First-principles data

When arsenopyrite-type FeAsTe is calculated with PBEsol+DMFT, the largest lasting moment of a d shell in the paramagnet is 0.061 μB and the largest instantaneous moment of a d shell is 1.604 μB.
When Sc3Ir3Rh3Al2Ga [Imm2] is calculated with PBEsol, the density of states within about 0.4 eV of the Fermi level is 0.229 states/eV per atom, the shear modulus (Hill average) is 100.0 GPa, the Young's modulus (Hill average) is 256.7 GPa, the highest zone-centre vibration of the computed cell is 348.2 cm⁻¹, the energy of mixing from ScIrRhGa and ScIrRhAl in the F-43m structure is -0.925 meV/atom and the Poisson's ratio (Hill average) is 0.283.
When HgTe (F-43m) at ambient pressure is measured, the band gap is 0.0 eV (300 K). We ran HISS on HgTe [F-43m] (at 4 GPa) and found that its calculated smallest direct gap is 0.486 eV.
We ran r2SCAN+rVV10 on Sr2Fe2OS2H2 [I4/mmm] and found that its calculated band gap is 0.00 eV.
We ran OFR2 on Fe2Co [I4/mmm] (at 16 GPa) and found that its magnetic moment is 2.32 μB per atom.
When ZrTa7 [P4/mmm] is calculated with HSE06 (remark: without LO-TO splitting), the highest zone-center phonon is 189 cm⁻¹.
We ran r2SCAN on Zr2PdSi2 [Immm] and found that its formation energy is -0.98 eV per atom.
When Na2ScInI6 [R3] is calculated with AK13, the electron effective mass is 2.32 electron masses.